DFT results

With AM05, we obtain for a neutral Se vacancy (site 2 of 2) in KNaLi2Se2 (P4mm) (24-atom cell, from the pure elements) (remark: doubtful: it includes the strain energy of another functional's geometry) an E_form of 4.1 eV. Calculations on ScCdAlO4 (R3m) with PBEsol yield a lattice parameter along the a axis of 3.280 Å and a lattice parameter c of 26.49 Å.